First-principles data

(0 1 0) orthorhombic Mn2Rh3Si surface (Cmmm, No. 65), slab thickness = 12.6 Å; r²SCAN; magnetic moment: 1.53 μB per atom
(1 1 0) NaCl-type uranium antimonide surface, slab thickness = 8.6 Å; LDA; magnetic moment: 1.31 μB per atom
Co2PtNi2, (10-11) film, about 9 Å thick (on the ordered crystal's own axes), with Fe for the outermost Co; HSE06; magnetic moment: 1.33 μB per atom
monoclinic In2MnZr2Se6 (C2/m, No. 12); PBEsol; magnetic moment: 0.44 μB per atom
CoPt, (001)-oriented slab, approx. thickness 7 Å, Ni instead of the outermost Pt; optPBE-vdW; magnetic moment: 1.20 μB per atom
(0 0 1) tetragonal MnPd4 surface (I4/m, No. 87), slab thickness = 3.9 Å; vdW-DF-C09 (remark: not the ground state); magnetic moment: 0.96 μB per atom
UPt2Sn (P63/mmc); r2SCAN+SOC; magnetic moment: 0.40 μB per atom
Ti6Al2C, (111)-oriented slab, thickness: approx. 14 Å, indexing: ordered cell, substitution: In for outermost Al; PBEsol; magnetic moment: 0.03 μB per atom